Formula  Case  Theory  Remark  Arrhenius desorption activation energy of the intact molecule at 250 °C [eV]  log10(k_des/s⁻¹) for molecular desorption at 150 °C  log10(k_des/s⁻¹) for molecular desorption at 250 °C  log10(k_des/s⁻¹) for molecular desorption at 350 °C
model SiOCH: methylated a-SiO2, 2.8 Si-CH3 nm⁻², 1.4 OH nm⁻²  tricarbonyl(trimethylenemethane)ruthenium adsorbed on a full inhibitor layer of butyltrihydroxysilane (bound by Si(nBu)(OH)3 → SiC4H11O3* + H*; 2.8 per nm²), less one molecule per cell,, 1.45 nm² cell  transition-state theory on ωB97M-V//r2SCAN+rVV10  not checked against measurements; one patch of a glass that a learned potential made; the slab may have a lower form; with estimated vibrations  0.74  8.7  10.4  11.5